Computed values

According to r2SCAN meta-GGA, tetragonal Mn4MoN5 (No. 87) has a net magnetization of 0.00 μB/atom.